LaBiRuAlO6 (space group R3) by WC → density of states within about 0.2 eV of the Fermi level 0.445 states/eV per atom, spin polarisation near the Fermi level -87.29 %, largest spin moment on one atom 0.552 μB
Ti3MoIr2 (space group Cmmm), +1% biaxial strain in the (001) plane, other dimensions held by r2SCAN+SOC → density of states within about 0.2 eV of the Fermi level 0.359 states/eV per atom, energy relative to the unstrained cell 4.775 meV/atom, mean in-plane stress, positive in tension 5.076 GPa